CdIn2O4 in I41/amd, Sr substituting for Cd, 1 in 4
functional: LDA
calculated largest gap near EF: 1.070 eV
calculated ε(lowest unoccupied) − ε(highest occupied): 1.070 eV

Rb5H3Cl2 in C2/m, (010) surface, 6.5 Å film
functional: r²SCAN
remark: doubtful: the cells may differ in a second way, such as a distortion that only some of them made, so their differences needn't come from the stated change
ionization potential (IP): 3.60 eV

orthorhombic MgSrH₄(010) surface in Cmc2₁, film thickness 19.9 Å
functional: LDA
ionization potential (IP): 4.89 eV

monoclinic TiPt₂Ni₂Si₃ in P2
functional: LDA
average DOS within approximately ±0.4 eV of the Fermi level: 0.562 states/eV per atom

tetragonal ordered Mg₂Si₀.₅Ge₀.₅ in P4/mmm
functional: r2SCAN0
V/N: 21.1 Å³/atom

rhombohedral ZnCaPH(112̄0) surface in R3̄m, film thickness 9.9 Å
functional: HSE12
calculated band gap Eg: 2.13 eV

orthorhombic RhY₃O₇ in C222₁
functional: PBEsol+DMFT
maximum long-time d-shell magnetic moment in the paramagnetic phase: 1.369 Bohr magnetons
maximum equal-time d-shell moment: 1.873 Bohr magnetons

cubic InZnAgPd in F4̄3m, substitutional Al on the Zn site (AlZn), on 1 of 8 sublattice sites
functional: r²SCAN
lattice parameter a: 6.440 Å
avg. dopant–NN distance (8 neighbors): 2.750 Å
relative change in volume per atom: 0.257 %

Mg4RhNi in P4/mmm, neutral Mg-on-Rh antisite, 24-atom cell
functional: PBEsol
average DOS within approximately ±0.4 eV of the Fermi level: 0.432 states/eV per atom

cubic barium disilicide, substitutional Ca on the Ba site (CaBa), on 1 of 16 sublattice sites
functional: BEEF-vdW
remark: doubtful: it includes the strain energy of another functional's geometry
substitution energy E_sub: 0.29 eV

monoclinic NiV₂Si₂(001) surface in C2/m, film thickness 15.2 Å
functional: PBEsol
average DOS within approximately ±0.2 eV of the Fermi level: 0.774 states/eV per atom

monoclinic CuC₄N₂H₄Cl₂ in C2/m, nanosheet, 2 layers thick
functional: r2SCAN+D3(BJ)-ATM
ionization potential (IP): 5.88 eV